* Y2Au3AgGa4 (P-4m2): hybrid DFT (HSE06) DOS near E_F (about ±0.4 eV) 0.384 states/eV per atom
* Pd3Cu (P6_3/mmc): BEEF-vdW DOS near E_F (about ±0.2 eV) 1.271 states/eV per atom
* LaRuSi2 (010) surface (P2_1/m), 8.2 Å film: vdW-DF2 work function φ 3.92 eV
* CsSrF3 (P4/mbm), neutral Cs self-interstitial, 30-atom cell, from the pure elements: SevenNet-l3i5 (machine-learned potential) E_form 0.98 eV
* CaB12Sn (Fm-3m), neutral Sn self-interstitial, 56-atom cell, from the pure elements: LAK (remark: doubtful: it includes the strain energy of another functional's geometry) E_form 6.52 eV
* K2Te3 (Pnma), Se on the Te site (6-fold site), 1 in 24: MS1 (remark: doubtful: it includes the strain energy of another functional's geometry) substitution energy 0.03 eV
* BaPd2InAl (100) surface (P4/nmm), 6.8 Å film: hybrid DFT (HSE06) (remark: doubtful: it includes the strain energy of another functional's geometry) γ_surf 0.74 J/m^2
* Pb5S3SeTe (Imm2), neutral vacant S site (site 3 of 3), 30-atom cell: hybrid DFT (HSE06) calculated width of the largest electronic gap close to E_F 0.389 eV, calculated ε(lowest unoccupied) − ε(highest occupied) 0.389 eV
* SrPtZn (P4/nmm), neutral vacant Sr site, 24-atom cell, from the pure elements: DFT (LDA) (remark: doubtful: it includes the strain energy of another functional's geometry) E_form 3.81 eV
* Al2SiO5 (Pnnm), H on the O site (site 4 of 4), 1 in 20: DFT (PBEsol) total magnetic moment per cell 1 μ_B, largest atomic spin magnetic moment 0.154 μ_B
* ZrRhAs (F-43m): WC (remark: doubtful: it includes the strain energy of another functional's geometry) enthalpy of formation -1.03 eV atom⁻¹
* Ti2NAs (R3m): DFT (LDA) DOS near E_F (about ±0.2 eV) 0.199 states/eV per atom, mean Fermi speed 3.662 10⁵ m/s
* ScAuZnAl, (110) thin film, about 9 Å thick: rMS-RPBEl DOS near E_F (about ±0.2 eV) 0.437 states/eV per atom
* RhPtNi2 (P4mm), (110) surface, 3.8 Å film: DFT (r2SCAN) magnetization M 0.86 Bohr magnetons per atom
* TaNi6Cu5 (001) surface (P2/m), 12.2 Å film: DFT (r2SCAN) work function φ 4.84 eV
* V3Mo3Si2 (R32), Sb on the Si site, 1 in 8: r2SCAN+D3(BJ) substitution energy 1.54 eV
* YCo4Sn6 (001) surface (I-42m), 4.6 Å film: hybrid DFT (HSE06) (remark: doubtful: it includes the strain energy of another functional's geometry) γ_surf 1.30 J/m^2
* MgSc2Hf (10-10) surface (R-3m), 9.2 Å film: DFT (PBEsol) γ_surf 1.39 J/m^2
* NaPoSeS (F222): DFT (PBEsol) lattice parameter c 11.61 Å, ρ_calc 5.699 g/cm³, average distance from each atom to its closest neighbor 2.821 Å, Na–neighbour distance averaged over the 6 closest atoms 2.966 Å
* Mg2SeI2 (R-3m): MACE-MPA-0+D3(BJ) (machine-learned potential) lowest zone-center optical phonon frequency (negative if imaginary) 47.72 cm^-1
* MgZr3 (Pmmn), neutral antisite Mg on the Zr sublattice (site 2 of 2), 32-atom cell, Mg-rich: hybrid DFT (HSE06) (remark: doubtful: it includes the strain energy of another functional's geometry) E_form 0.48 eV
* CeNiAl3Si (Cm): DFT (r2SCAN) mixing energy relative to CeNiAl4 and CeNiSi4 in the Cmcm structure -16.18 meV per atom
* Cd2Hg3Se3Te2 (Cm), Cl on the Se site (site 3 of 3), 1 in 9: PBEsol+D3(BJ) (remark: doubtful: it includes the strain energy of another functional's geometry) substitution energy -0.06 eV
* AgCuSn (110) surface (F-43m), 8.6 Å film: DFT (r2SCAN) (remark: doubtful) DOS near E_F (about ±0.2 eV) 0.298 states/eV per atom
* La4Al3O10 (I4/mmm), C substituting for O (site 3 of 4), 10% C: hybrid DFT (HSE06) DOS near E_F (about ±0.4 eV) 0.120 states/eV per atom
* Co3N (P6322): DFT (r2SCAN) DOS near E_F (about ±0.4 eV) 0.995 states/eV per atom, DOS spin polarization near E_F -66.63 %, largest atomic spin magnetic moment 1.309 μ_B
* ScCoC2, (100) thin film, about 12 Å thick, with Ir for the outermost Co: GAM DOS near E_F (about ±0.2 eV) 0.295 states/eV per atom
* Ni2Ge (P6_3/mmc), Mn on the Ni site (11-fold site), 1 in 24: HSEsol DOS near E_F (about ±0.4 eV) 0.366 states/eV per atom, DOS spin polarization near E_F 1.39 %, total magnetic moment per cell 4.071 μ_B, largest atomic spin magnetic moment 3.854 μ_B
* RbAu2PSe4 (I222), (001) surface, 13.1 Å film: hybrid DFT (HSE06) average distance from each atom to its closest neighbor 2.455 Å, slab thickness between the outermost nuclei 12.04 Å, shortest interatomic distance d_min 2.225 Å
* MgCoGe (100) surface (P4/nmm), 13.4 Å film: HISS DOS near E_F (about ±0.2 eV) 0.401 states/eV per atom
* YRh4Si2 (P4_2/mnm), Al on the Si site, 1 in 8: hybrid DFT (HSE06) DOS near E_F (about ±0.4 eV) 0.438 states/eV per atom
* TiCu2 (100) surface (Cmcm), 3.9 Å film: EAM (force field) (remark: doubtful) γ_surf 1.62 J/m^2